DFT results

r²SCAN with spin–orbit coupling predicts that Mn<sub>2</sub>Co<sub>4</sub>Zn<sub>2</sub>C (I4/mmm) has an orbital magnetic moment of manganese with spins along c of 0.016 Bohr magnetons, an orbital magnetic moment of zinc with spins along c of -0.003 Bohr magnetons and a μ<sub>orb</sub> of Mn (spins ∥ a) of 0.016 Bohr magnetons.